DFT results

DFT-r2SCAN run on La₃N₂Br in P6₃/mmc finished: D(E_F) = 0.41 per eV per atom
DFT-r2SCAN run on intermetallic AuGaSn in F4̄3m (remark: metallic, and in good metals electrons carry most of the heat) finished: electron thermal conductivity k_e at 300 K (WF law) = 45 W/m·K, K/μ = 5.73, speed of longitudinal sound waves = 3.18 km s⁻¹, speed of sound (transverse waves) = 1.20 km s⁻¹, v_m = 1.36 km s⁻¹, Debye temperature = 144 K, minimum lattice thermal conductivity = 0.39 W/m·K
DFT-r2SCAN run on silver palladium fluoride AgPdF₃ in P2₁/m finished: single-crystal elastic constant C11 = 45.6 GPa, single-crystal elastic constant C12 = 45.4 GPa, single-crystal elastic constant C13 = 53.0 GPa, single-crystal elastic constant C22 = 84.3 GPa, single-crystal elastic constant C23 = 54.3 GPa, single-crystal elastic constant C33 = 69.1 GPa
DFT-r2SCAN run on intermetallic MgRh₂Sn₂ in P4/mbm (remark: metallic, and in good metals electrons carry most of the heat) finished: K/μ = 3.03, speed of longitudinal sound waves = 4.71 km s⁻¹, speed of sound (transverse waves) = 2.26 km s⁻¹, v_m = 2.54 km s⁻¹, Debye temperature = 288 K, minimum lattice thermal conductivity = 0.75 W/m·K
DFT-r2SCAN run on copper platinum silicide Cu₂PtSi in Immm finished: free-carrier plasma frequency = 6.83 eV, Fermi velocity v_F (rms) = 9.25 ×10⁵ m/s, figure of merit ρ_0λ = 10.2 ×10⁻¹⁶ Ω m², lowest Drude plasma frequency = 4.90 eV, maximum plasma frequency = 7.71 eV, product of bulk resistivity and mean free path (ρ_0λ) along the optimal axis = 8.25 ×10⁻¹⁶ Ω m²
DFT-r2SCAN run on V6WRe in P4/mmm finished: vanadium 3d occupation number per atom = 4.0, centre of gravity of the occupied V 3d states with respect to the Fermi energy = -1.50 eV, tungsten 5d occupation number per atom = 5.1, centre of gravity of the occupied W 5d states with respect to the Fermi energy = -2.19 eV, rhenium 5d occupation number per atom = 6.1, centre of gravity of the occupied Re 5d states with respect to the Fermi energy = -2.62 eV
r2SCAN+rVV10 run on potassium thallium zirconium sulfide KTlZrS₃ in P2₁/m finished: mean net atomic charge of K from Bader analysis = 0.81 e, mean net atomic charge of Tl from Bader analysis = 0.58 e, mean net atomic charge of Zr from Bader analysis = 2.19 e, mean net atomic charge of S from Bader analysis = -1.19 e
DFT-r2SCAN run on intermetallic FeNi₂Zn in Pmmm finished: interband contribution to ε_2 at 0.5 eV = 35, interband contribution to ε_2 at 0.75 eV = 22, interband contribution to ε_2 at 1 eV = 18, interband contribution to ε_2 at 1.25 eV = 19, interband contribution to ε_2 at 1.5 eV = 20, interband contribution to ε_2 at 2 eV = 19
DFT-HSE06 run on beryllium indium aluminum selenide BeInAlSe₄ in I4̄ finished: calculated smallest direct gap = 2.61 eV, calculated E_g (with SOC) = 2.47 eV, calculated smallest same-k valence-to-conduction gap with SOC = 2.47 eV
DFT-r2SCAN run on potassium uranium molybdenum oxide K₆U₂Mo₄O₂₁ in P1̄ finished: ΔH_f = -2.53 eV/atom
DFT-r2SCAN run on Cs3Ag2HgF9 in P-3m1 finished: mean Bader basin volume V_Bader of Cs = 31.7 Å3, mean Bader basin volume V_Bader of Ag = 14.6 Å3, mean Bader basin volume V_Bader of Hg = 17.1 Å3, mean Bader basin volume V_Bader of F = 14.2 Å3
r2SCAN+rVV10 run on cesium tantalum oxide Cs₇TaO₆ in Ibam finished: cesium 5p occupation number per atom = 5.9, Cs 5p-band center vs. VBM (occupied states) = -8.67 eV, tantalum 5d occupation number per atom = 2.6, Ta 5d-band center vs. VBM (occupied states) = -4.31 eV, oxygen 2p occupation number per atom = 5.2, O 2p-band center vs. VBM (occupied states) = -2.33 eV